Simulation summary

Crystal, Space group, Theory, E_form [eV per atom]
Y2AlGaW2O12, P-3, r2SCAN, -2.8
tetragonal P₂ScTi₂Zr, I4mm, r2SCAN, -1.3
YScSn, P4/nmm, mBEEF, -0.7
Cu2ZnIn2Se4S, Cm, SevenNet-0 (machine-learned potential), -0.5
rhombohedral Ba₄HIN₂, R3̄m, PET-OMat-S (machine-learned potential), -0.8
trigonal BiIn₄P₂Sb, P3m1, PBEsol, 0.0
half-Heusler CuMgSb, F4̄3m, MACE-MPA-0 (machine-learned potential), -0.3
orthorhombic AsB₂In₂N₃, Pmm2, HSE06, 0.1
orthorhombic CaMgSSe, Amm2, PBEsol, -1.6
GaTaO4, F-43m, r2SCAN, -2.5
rhombohedral LaSSeY, R3m, LDA, -2.2
hexagonal CuGeSc, P6̄2m, PBEsol, -0.7